Computed values

Within r²SCAN+rVV10, a free-standing (100) film of 8 cation layers cut from tetragonal (P42/nmc) Hf0.5Zr0.5O2 (indexed on a 3.6 × 3.6 × 5.2 Å cell, Hf and Zr in alternate planes, with 3 NH3 taken up on each face per 37 Å² cell) (remark: not checked against measurements) is found to have a deviation of the cation interplanar spacing d_1,2 from its bulk value (planes indexed from the surface, averaged over the two film surfaces) of -14.6 %, a deviation of the cation interplanar spacing d_2,3 from its bulk value (planes indexed from the surface, averaged over the two film surfaces) of 10.4 %, a deviation of the cation interplanar spacing d_3,4 from its bulk value (planes indexed from the surface, averaged over the two film surfaces) of -5.1 % and a deviation of the cation interplanar spacing d_4,5 from its bulk value (planes indexed from the surface, averaged over the two film surfaces) of 4.7 %.